Simulation summary

A Si atom (bonded to 3 O at 1.62 to 1.68 Å and 1 Si at 2.60 Å; 1.4 Å from the defect's centre; 3.2 Å into the amorphous SiO2 from the interface) at an O vacancy (charge 0; 3.4 Å into the amorphous SiO2 from the interface) in a stack of interface model of monoclinic HfO2(001) on a-SiO2 was studied in PBEsol ΔSCF on HSE06 geometries (remark: atoms' shifts narrowly missed their lab check; one small model of the interface; the frozen core made Si's shifts 12% too large in test molecules), where its XPS binding-energy shift of Si 2p from the same atom's defect-free value equals -0.61 eV, its Si 2p ΔBE, initial-state part (with defect minus without, same atom) equals -0.05 eV and its final-state relaxation contribution to the Si 2p BE shift vs. the same atom with no defect equals -0.56 eV.

Within PBEsol ΔSCF on HSE06 geometries, a Si atom (bonded to 3 O at 1.59 to 1.71 Å and 1 N at 1.73 Å; 3.1 Å from the defect's centre; 0.9 Å into the amorphous SiO2 from the interface) at a Ga dangling bond (backed by three N) with added H (charge +2; 0.3 Å into the amorphous SiO2 from the interface) in a stack of SiO2 on (1-100) GaN (remark: atoms' shifts narrowly missed their lab check; one small model of the interface; the passivant doesn't stay bonded at the defect; a bond of the stack has broken; the defect has rebonded away from its first site; the frozen core made Si's shifts 12% too large in test molecules) is found to have a Si 2p core-electron binding energy shift (ΔCEBE), zeroed at the interior average of the amorphous SiO2 film without the defect of 1.20 eV, an initial-state part of ΔEB(Si 2p) w.r.t. the mean EB of interior sites in amorphous SiO2 with the defect absent of 1.79 eV and a Si 2p final-state shift, referenced to the mean peak position in the interior of the pristine amorphous SiO2 of -0.59 eV.

Within r2SCAN ΔSCF on HSE06 geometries, a Si atom (bonded to 3 O at 1.61 to 1.62 Å and 1 Cl at 2.00 Å; bonded to the added Cl; 5.6 Å into the amorphous SiO2 from the other interface) at a Si dangling bond (backed by three O) with added Cl (charge 0; 5.7 Å into the amorphous SiO2 from the interface) in a stack of nitrided SiO2 on Si(001) (remark: atoms' shifts narrowly missed their lab check; one small model of the interface; the frozen core made Si's shifts 12% too large in test molecules) is found to have a XPS binding-energy shift of Si 2p from the same atom's defect-free value of 0.75 eV.

Within r2SCAN ΔSCF on HSE06 geometries, a Si atom (bonded to 4 Si at 2.36 to 2.60 Å; 2.2 Å from the defect's centre; 7.9 Å into the Si from the other interface) at a Si vacancy (charge -2; 9.3 Å into the Si from the interface) in a stack of Si3N4 film on the Si(001) substrate (remark: atoms' shifts narrowly missed their lab check; one small model of the interface; the frozen core made Si's shifts 12% too large in test molecules) is found to have a silicon 2p core-electron binding energy relative to its average inside the Si with the defect absent of -0.88 eV.